With G0W0@ωB97X-D3(BJ)//ωB97X-D3(BJ), we obtain for gaseous NiF(dmap) (name: (1-dimethylamino-2-propoxo)fluoronickel) (remark: not checked against measurements) a binding energy of occupied level 25 (counted from the highest, with levels of like energy grouped) of 14.2 eV, a binding energy of occupied level 26 (counted from the highest, with levels of like energy grouped) of 14.4 eV, a binding energy of occupied level 27 (counted from the highest, with levels of like energy grouped) of 14.6 eV, a binding energy of occupied level 28 (counted from the highest, with levels of like energy grouped) of 14.9 eV, a binding energy of occupied level 29 (counted from the highest, with levels of like energy grouped) of 15.0 eV and a binding energy of occupied level 30 (counted from the highest, with levels of like energy grouped) of 15.3 eV.